Simulation summary

r2SCAN+rVV10 run on Cs2In2Sb2As (P21/c) finished: density = 5.27 g/cm³, energy above competing phases = -21 meV/atom, cohesive energy = 2.77 eV/atom